[HSE] C (carbon), nanosheet, under an in-plane biaxial strain of -1% (remark: doubtful): work function = 4.17 eV
[rigid-ion Morse (force field)] ordered Zr0.75Ti0.25O2 in I-42m, under biaxial strain of +2% in the (001) plane, other dimensions fixed: energy relative to the unstrained cell = 17.27 meV/atom, mean in-plane stress, positive in tension = 11.78 GPa
[DFT-LDA] O6PbSnSrTi in I-4, under biaxial strain of +1.5% in the (100) plane, other dimensions fixed (remark: doubtful): mean electron mass = 0.58 electron masses
[MACE-MPA-0 (machine-learned potential)] BiMnPbSr in I4/mmm (remark: not the ground state): shear modulus (Hill average) = 15.42 GPa, Young's modulus (Hill average) = 39.44 GPa, elastic constant C11 = 51.33 GPa, elastic constant C12 = 21.96 GPa, elastic constant C13 = 20.39 GPa, elastic constant C33 = 41.50 GPa
[PET-OMat-S (machine-learned potential)] Cu2Pb in I4/mmm: volume = 17.8 Å³ per atom
[GGA-PBE] AgAl5Cu4 in C2/m, uniaxial strain ε = +1.2% along [010]: volume = 15.0 Å³ per atom
[SCAN] Al2BP3 in P3m1, lattice parameters set to Ga2BP3 values: hole mass (harmonic mean over directions) = 0.358 m_e
[rev-vdW-DF2] AgCuSn2 in P4mm: density of states within about 0.2 eV of the Fermi level = 0.444 states/eV per atom, mean Fermi velocity = 8.761 10⁵ m/s